| formula | space group | system | method | remark | result |
|---|---|---|---|---|---|
| the gas-phase protolysis IrCl3 + HCOOH → Ir(HCOO)Cl2 + HCl | - | - | transition-state theory with Eckart tunneling on ωB97M-V//ωB97X-D3(BJ) | this method missed its lab check on rates; overstated, as the saddle lies below the reactants; strong spin-orbit coupling is left out | log₁₀[k$_{∞}$(100 °C)/(cm³ molec⁻¹ s⁻¹)] -12.8; log₁₀[k$_{∞}$(200 °C)/(cm³ molec⁻¹ s⁻¹)] -13.2; log₁₀[k$_{∞}$(300 °C)/(cm³ molec⁻¹ s⁻¹)] -13.4; log₁₀[k$_{∞}$(400 °C)/(cm³ molec⁻¹ s⁻¹)] -13.5 |
| monoclinic HfO2 | P21/c | In on Hf's site next to Zr on Hf's site, charge 0, spin 1/2, about C1 symmetry, nucleus: O with 2 Hf at 2.07 to 2.11 Å, 1 O at 2.33 Å and 1 In at 2.49 Å, with the most spin | HSE06 | - | ¹⁷O HFC principal value A$_{ii}$ (lowest in magnitude) 49.6 MHz; intermediate-magnitude principal value of the ¹⁷O hyperfine tensor 51.3 MHz; principal component of A(¹⁷O) with the largest absolute value -246 MHz; core-polarisation term of the isotropic ¹⁷O HFCC 84.6 MHz |
| alpha-quartz SiO$_{2}$ | P3$_{2}$21, #154 | Cd-for-Si substitution, charge +1, spin 3/2, about C1 symmetry, nucleus: O with 2 Si at 1.61 to 1.63 Å, 5.04 Å from the atom with the most spin | DD-PBE0 on HSE06 geometries | a lower, rearranged state exists | isotropic ¹⁷O hyperfine constant A$_{iso}$ -3.54 MHz; anisotropic part b of the ¹⁷O hyperfine interaction (A∥ = a$_{iso}$ + 2b) -4.93 MHz; electric quadrupole interaction constant eQV_zz/h of O-17 -5.33 MHz; spin density integrated over the atom's Voronoi cell 0.074 electrons |
| alpha-AlF$_{3}$ (01$\bar{1}$2), 5-fold coordinated site | - | ligand transfer F* + SOCl2 → Cl* + SOFCl, which hands Cl to a top Al atom (originally bonded to 5 F), 1.92 nm² surface cell | r2SCAN+rVV10 | - | ΔZPE of activation from the adsorbed state -0.04 eV; change in zero-point energy from the separated reactants to the transition state 0.00 eV; ΔZPE of adsorption before reaction 0.04 eV |
| the gas-phase protolysis SiF(OH)3 + H2O → Si(OH)4 + HF | - | - | CCSD(T)//ωB97X-D3(BJ) | the same calculation in ωB97M-V missed its lab check on activation energies | activation enthalpy ΔH‡ at 298 K for the singlet pathway from isolated reactants 102.9 kJ/mol |
| O vacancy with 2 N in place of 2 O beside it near the interface of orthorhombic Hf0.5Zr0.5O2(100) on amorphous Al2O3 | - | within non-crystalline Al$_{2}$O$_{3}$, 0.0 Å from interface no. 1 | HSE06 | one site in one model; involves a charge at which two N have bonded as N2 or its anion; this method missed its lab check | isotropic 14N hyperfine parameter at the most spin-polarized atom in charge state +5 16.6 MHz |
| amorphous In-Ga-Zn oxide (In:Ga:Zn = 1:4:1) | - | O atom (bonded to 2 Ga and 1 Zn; to 2 Ga and 2 Zn without the defect; 2.22 Å from the defect) at an O vacancy (charge +2; the missing O was bonded to 2 Ga and 1 Zn; nearest metals Ga at 2.2 Å, Zn at 2.5 Å, Ga at 2.9 Å, Ga at 3.0 Å and Ga at 3.2 Å) | HSE06 on r2SCAN geometries | such values missed their lab check; a learned potential made the glass; includes a lasting rearrangement of the glass | C_Q(¹⁷O) 6.32 MHz |
| ferroelectric orthorhombic (Pca2_1) ZrO$_{2}$ with 1.56% uncompensated oxygen vacancies (per O site) | - | biaxially strained (0%) (111) film, Zr$_{32}$O$_{63}$ cell, single-domain reversal with O anions crossing the cation planes, through the Pbcm structure | PBEsol | the same calculation in r2SCAN+rVV10 missed its lab check; real films switch at far lower fields | intrinsic switching field from the maximum slope of the energy path, forward 13.9 MV/cm; intrinsic switching field from the maximum slope of the energy path, backward 14.0 MV/cm |
| amorphous Si$_{28}$B$_{6}$P$_{4}$O$_{75}$ (BPSG, 3 B : 2 P : 14 Si) | - | reaction P=O + HCl → P(Cl)-OH of one molecule with one P=O bond, at one representative 1.45 Å bond, attacked P with P–O bond lengths of 1.45, 1.56, 1.56 and 1.58 Å, double-bonded O bound to 1 P | r2SCAN+rVV10 | barely checked against measurements; the glass is a bond-switching model; probably about 0.2 eV too low, to judge by coupled cluster on molecules | E$_{a}$ (from the molecule's lowest state next to the bond) 1.24 eV |
| Ge | - | substitutional Ga neighboring interstitial H, most stable configuration of each charge state | HSE06 | - | lowest principal value of the force dipole tensor at defect charge q = 0 (positive when it dilates the crystal) 4.2 eV; middle principal value of the elastic dipole tensor P$_{ij}$ at q = 0 (positive = expands the crystal) 4.2 eV; maximum eigenvalue of the elastic dipole tensor P$_{ij}$ for q = 0 (positive = expansive) 7.2 eV |
| the second intermediate in the aqueous cleavage of the Ge-O bond of Ge(OH)3-OSiH3 (a cluster model of SiGe's oxide) by HF | - | 2 further explicit waters, etchant at 1 mol/L, associative path; at this point: adduct | B3LYP-D4/C-PCM | - | Ge–O(leaving group) distance 2.003 angstrom; interatomic distance between Ge and F in the new bond 1.842 angstrom; angle between the newly formed bond and the leaving-group bond 178 ° |
| bare, unpassivated (110) In$_{0.5}$Ga$_{0.5}$As | - | I atom (in H2ISi; bonded to Si) of reacted SiH2I2 (split into H2ISi (on As) and I (on In)), surface coverage 0.69 nm⁻² | PBEsol ΔSCF on r2SCAN+rVV10 geometries | its lab check passed, but had no case like this; the alloy is an ordered stand-in; other products may be lower | binding energy E$_{b}$ of the iodine 3d5/2 level with respect to the vacuum level of the surface without adsorbates (calibrated to one measured line) 625.24 eV |
| Sb/Pt(100), single adatom at a close-packed step | - | - | r2SCAN+rVV10 | the program warned about an electronic state | energy change on moving from the terrace to the foot of the step 0.088 eV |
| gallium zinc oxide (amorphous, 2 Ga per 1 Zn) | - | O atom (bonded to 2 Ga and 1 Zn; 3.86 Å from the defect) at an O vacancy (charge +2; the missing O was bonded to 2 Ga and 1 Zn; nearest metals Ga at 2.1 Å, Zn at 2.1 Å, Ga at 2.5 Å, Zn at 2.8 Å and Ga at 3.1 Å) | r2SCAN | not checked against measurements; a learned potential made the glass; includes a lasting rearrangement of the glass; without the cell's charged background, about 0.2 eV higher per unit of positive charge; with the core hole its sign may differ | O 1s binding energy shift in the initial-state approximation, relative to the O mean in the pristine film -0.78 eV; change in the atom's initial-state O 1s binding energy on introducing the defect -0.41 eV |
| amorphous oxide with a metal composition of In:Ga:Zn = 1:3:6 | - | H atom (neighbours Zn at 1.59 Å (which has 3 O), Zn at 1.73 Å (4 O), Ga at 2.13 Å (3 O); nearest O at 2.43 and 2.59 Å) at an O vacancy with one H 2.3 Å away (charge 0; as H on metal; the missing O was bonded to 1 Ga and 2 Zn; the metals nearest to the vacant site are Ga at 1.7 Å, Zn at 1.8 Å, Zn at 2.2 Å, Zn at 2.6 Å and Ga at 3.2 Å) | r2SCAN | not checked against measurements; a learned potential made the glass; this form is never the stable one in HSE06 | A$_{iso}$(¹H) 216 MHz; ¹H hyperfine coupling tensor principal component (smallest in magnitude) 212 MHz; second-strongest principal hyperfine coupling to the hydrogen-1 nucleus 214 MHz; largest-magnitude principal value of the ¹H hyperfine tensor 222 MHz |
| N_O point defect close to the interface of amorphous HfO$_{2}$ on amorphous InGaZn$_{4}$O$_{7}$ | - | 0.7 Å from interface 2 in a-HfO$_{2}$, coordinated by 3 Hf | TASK | one site in one model; not converged with the cell's size; the same calculation in HSE06 missed its lab check | Hubbard U of the defect level, U_eff, with q = 0 as the middle charge state -0.44 eV |
| initially clean MgO(100) in which O is replaced by 2 F, 0.7 per square nanometre | - | recoil ejection of MgF2 from the surface, MgF$_{2}$ (bridging ligands included) given a 11.7 eV kick normal to and out of the surface, 4 Mg-O and 5 F-Mg bonds to the surface, Mg lying 1.41 Å below the top atom, 1.41 nm² lateral cell, 0 K, one MD run | r2SCAN molecular dynamics | - | atomic-sphere magnetic moment of the MgF$_{2}$ group at t = 8.86 fs 0.00 μ_B; atomic-sphere magnetic moment of the MgF$_{2}$ group at t = 18.44 fs 0.00 μ_B; atomic-sphere magnetic moment of the MgF$_{2}$ group at t = 28.82 fs 0.00 μ_B; atomic-sphere magnetic moment of the MgF$_{2}$ group at t = 41.1 fs 0.00 μ_B; atomic-sphere magnetic moment of the MgF$_{2}$ group at t = 57.71 fs 0.00 μ_B; atomic-sphere magnetic moment of the MgF$_{2}$ group at t = 78.86 fs 0.00 μ_B |
| pristine copper (100) substrate | - | C atom (in CO; bonded to O, and to 4 Cu of the surface) of reacted Mo(CO)6 (split into C5MoO5 (on Cu) and CO (on Cu)), surface coverage 0.99 nm⁻² | RPBE ΔSCF on r2SCAN+rVV10 geometries | its lab check passed, but had no case like this; other products may be lower | C 1s core-level binding energy relative to E$_{F}$ (calibrated against one experimental peak) 285.34 eV |
| Si–N bond-breaking reaction of Si(OH)3-NHSi(OH)3 (a cluster representing silicon nitride) with HF and H3PO4 in water | - | explicit solvation by 3 extra waters, 1 molar etchant in preassociated form, associative channel | LC-ωPBE-D3(BJ)/SMD//B3LYP-D4 | this method missed its lab check | free energy of the pre-reaction complex with respect to the isolated reactants at 25 °C 21.7 kJ/mol; relative Gibbs energy of the intermediate adduct (25 °C, separated reactants taken as zero) -2.4 kJ/mol; Gibbs free energy of TS2 (Si–N bond cleavage) relative to the separated reactants at 25 °C 5.8 kJ/mol; free energy of the product complex with respect to the isolated reactants at 25 °C -60.8 kJ/mol |
| 4H-SiC | - | Al-for-Si substitution neighboring a C vacancy, 4H polytype, charge -2, Cs symmetry, local vibrational mode: the 3rd highest of 3, mostly of atoms other than the defect's Al, in a phonon gap | r2SCAN | its lab check passed, but had no case like this | ¹²C→¹³C isotope shift of the harmonic frequency for one C atom 2.10 Å from the defect's Al -12.2 cm-1 |
| hydrogen-terminated GaN(000$\bar{1}$) surface | - | neutral Y atom on Ga's site, 75% H coverage of the top-layer atoms, lateral cell area 1.05 nm² | r2SCAN+rVV10 | this method missed its lab check | E(layer 2) − E(layer 6) -0.23 eV |
| GaP | - | Ru$_{i}$ diffusion, path: the lowest for long-range travel, charge 0 | HSE06 | not checked against measurements | minimum eigenvalue of ΔP$_{ij}$ = P$_{ij}$(saddle) − ⟨P$_{ij}$(ground state)⟩, averaged over orientations, P being the elastic dipole tensor (positive for expansion) 1.4 eV; second-largest eigenvalue of the migration dipole tensor P$_{sad}$ − ⟨P$_{gs}$⟩, ground state averaged over its orientations, positive sign for dilation 5.6 eV; max. principal value of the migration dipole tensor, transition state minus orientational average of the ground state (> 0 for expansion) 6.5 eV |
| Si-Cl cleavage reaction between the HF$_{2}$⁻ anion and halogen-etched silicon in aqueous media (cluster model: Si(SiH$_{3}$)$_{3}$-Cl) | - | 3 added explicit waters, c(etchant) = 1 mol/L, along the associative path | r2SCAN-D4/SMD//B3LYP-D4 | this method missed its lab check; the change with temperature is unreliable | base-10 logarithm of the per-bond Eyring rate in s⁻¹ at 80 °C and an etchant concentration of 1 mol L⁻¹ 7.6 |
| amorphous InGaZnO$_{4}$ quenched at 3 K/ps | - | random O atom, defect-free | r2SCAN with a full core hole | such values missed their lab check; a learned potential made the glass | onset energy of oxygen K-shell absorption (0.25 Mb crossing, 1 eV spectral broadening, calibrated with the measured ZnO peak, average of the 3 atoms with bonds to 1 Ga and 3 Zn) 532.38 eV; onset energy of oxygen K-shell absorption (0.25 Mb crossing, 1 eV spectral broadening, calibrated with the measured ZnO peak, average of the 5 atoms with bonds to 2 In and 1 Ga) 531.78 eV; ⟨E$_{onset}$⟩ of the O K edge (mean of 5 sites coordinated to 2 In + 1 Ga + 1 Zn, σ$_{abs}$ = 0.25 Mb, broadening 1 eV, aligned to exp. ZnO peak) 532.16 eV; onset energy of oxygen K-shell absorption (0.25 Mb crossing, 1 eV spectral broadening, calibrated with the measured ZnO peak, average of the 3 atoms with bonds to 2 In and 2 Zn) 531.67 eV; onset energy of oxygen K-shell absorption (0.25 Mb crossing, 1 eV spectral broadening, calibrated with the measured ZnO peak, average of the 3 atoms with bonds to 3 In and 1 Zn) 531.57 eV |
| β-Si$_{3}$N$_{4}$(0001) with NH$_{2}$ and NH coverages of 6.0 and 6.0 nm⁻² | - | band of the rock of NH2 bonded to Si (the higher in wavenumber of 2 such; 2 modes per cell) at the reacting site after the step Ru(chd)(CO)3 → Ru(chd)(CO)2* + CO (chd = 1,3-cyclohexadiene), cell area 1.5 nm² | r2SCAN+rVV10 | such values missed their lab check in r2SCAN+rVV10; the product may have lower forms; less sure, as it couples to atoms that were held | minimum harmonic wavenumber among the band's modes 881 cm-1; ν̃_harm of the band's highest-wavenumber component 885 cm-1 |
| HF-induced splitting of Si(GeH$_{3}$)$_{3}$-OH (SiGe model cluster) at its Si–O bond with H$_{3}$O⁺ as co-reactant under aqueous conditions | - | microsolvated by 3 additional H2O, c(preassociated etchant) = 1 mol/L, associative path | ωB97M-V/SMD//B3LYP-D4 | this method missed its lab check; no saddle was found, so a constrained structure stands in for it | Gibbs free energy of TS2 (Si–O bond cleavage) relative to the separated reactants at 25 °C 39.6 kJ/mol |
| Br-doped ZnSe (F-43m, 6.9×10²⁰ cm⁻³, 3.12% of Se sites substituted) | - | periodically doped with neutral impurities, r2SCAN cell parameters from before doping, excluding SOC | r2SCAN | not checked against measurements | Fermi level relative to the conduction band minimum in the rigid-band model of the undoped host with the same number of electrons 1.164 eV; density of states at the Fermi energy for a rigid-band model of the pristine host with equal electron density 1.9e+21 per eV per cm³ |
| five-coordinate site of FeF$_{3}$(01$\bar{1}$2) | - | reaction Fe* + F* + HCl(g) → FeCl* + HF(g) at a top Fe atom (originally bonded to 5 F), 1.33 nm² surface cell | HSE06-D3(BJ)//r2SCAN+rVV10 | not checked against measurements; a state may be metastable | reaction energy of the ligand's uptake 0.00 eV |
| AuAl$_{2}$ | Fm$\bar{3}$m, #225 | interstitial S, ground-state site, S displaces host Au from its site, 4-fold Al coordination, ejected Au off the lattice, S supplied by H$_{2}$S, H$_{2}$ released | r2SCAN | not checked against measurements; the lowest interstitial has a host atom off its site, which may take a high barrier to reach; in the undisturbed crystal it would dissolve less, bind to vacancies more strongly and perhaps move faster | heat of solution without zero-point correction 1.89 eV; zero-point-corrected energy of solution ΔE$_{sol}$ 1.79 eV |
| amorphous Ga-Zn oxide (Ga:Zn = 5:1) | - | H atom (neighbours Ga at 1.55 Å (which has 3 O), Ga at 2.13 Å (4 O); nearest O at 2.48 and 2.81 Å) at an O vacancy holding one H (charge +1; as H on metal; the missing O was bonded to 3 Ga; nearest metals Ga at 1.8 Å, Ga at 2.3 Å, Ga at 3.1 Å, Zn at 3.1 Å and Ga at 3.5 Å) | LAK on r2SCAN geometries | such values missed their lab check, which had only other elements; a learned potential made the glass | ²H quadrupole coupling constant C_Q 0.081 MHz; η$_{Q}$ 0.21 |
| surface reaction N$_{2}$O(ads) → N$_{2}$(ads) + O(ads) on Cp-covered Ir(111) (1.9 Cp nm⁻²) | - | surface cell area 1.61 nm² | optB88-vdW//rev-vdW-DF2 | the same calculation in rev-vdW-DF2 missed its lab check on clean surfaces' barriers; the layer has a lower arrangement that the search missed; counts from the reactant's rearranged layer; the top may be too high, as its layer is in a higher form than the reactant's; the clean surface's cell may differ in width | transition-state energy relative to that on the clean surface, both referenced to the gas phase -0.23 eV |
| NH-covered Rh(100) | - | surface cell area 1.16 nm² | rev-vdW-DF2 | - | work function for an areal density of 0.9 adsorbates per nm² 5.14 eV; Δq$_{Bader}$ per adsorbate (mean, negative for electron gain) at 0.9 nm⁻² -0.57 e; work function for an areal density of 3.4 adsorbates per nm² 4.47 eV; Δq$_{Bader}$ per adsorbate (mean, negative for electron gain) at 3.4 nm⁻² -0.59 e; work function for an areal density of 5.2 adsorbates per nm² 3.98 eV; Δq$_{Bader}$ per adsorbate (mean, negative for electron gain) at 5.2 nm⁻² -0.59 e |